Q: What does rev-vdW-DF2 give for atomic boron adsorbed on molybdenum (110) with boron preadsorbed at 23.2 atoms/nm² (A = 1.12 nm²)?
A: The minimum B-B bond length between adsorbate and surface is 1.74 angstrom and the shortest B-Mo distance (adsorbate B, surface Mo) is 2.31 angstrom.